Computed values

Q: What does r2SCAN+rVV10 give for one H2 molecule in organosilica glass (SiCOH) with Si:CH3 = 3:2 (model composition Si27C18O45H54) (remark: not checked against measurements; the glass is a bond-switching model)?
A: The E_sol (most stable site, vs. free gas, < 0 if bound, median of 5 cells) is -0.11 eV and the dissolution energy at the most favorable site including zero-point energy (referenced to the free gas, negative for binding, median across 5 cells) is -0.06 eV.